Computed values

ωB97M-V//r2SCAN+rVV10 predicts that thiophene adsorbed on β-Si3N4(0001) with 6.0 NH2 and 6.0 NH per nm² (coverage 0.67 per nm², intact) (remark: not checked against measurements) has an E_ads (negative for stable adsorption) of -0.44 eV.
LAK on r2SCAN geometries gives an O atom (bonded to 1 In and 2 Ga; 3.96 Å from the defect) at an O vacancy (charge +2; the missing O was bonded to 1 In, 1 Ga and 1 Zn; nearest metals Zn at 2.0 Å, In at 2.3 Å, Ga at 2.9 Å, Zn at 3.2 Å and Ga at 3.3 Å) in amorphous InGaZnO4 of low density (4.75 g/cm³) (remark: such values missed their lab check; a learned potential made the glass) a NQCC C_Q for ¹⁷O of 3.49 MHz.
PBE0-D3(BJ) on r2SCAN+rVV10 geometries gives one Ar atom in hydrogenated amorphous silicon nitride (a-SiN:H, 20 at.% H, Si44N62H26 supercell) (site of lowest insertion energy in one supercell, nearest atom of the unperturbed glass 2.16 Å from its center, tightest contact Ar–H 2.31 Å) (remark: not checked against measurements; the glass is a bond-switching model) an energy of solution from the gas phase (negative if energetically favourable) of 0.39 eV.
r2SCAN predicts that the V_O–Al_Zr complex in ordered Hf0.5Zr0.5O2 (No. 7) (polar orthorhombic phase, Hf and Zr in alternate (001) planes, charge +1, on the O site with 2 Zr at 2.04 to 2.16 Å and 1 Hf at 2.13 Å, atom: Al with 5 O at 1.82 to 1.95 Å, part of the defect) has a ground-state partial charge on aluminum from Bader analysis of 2.49 e.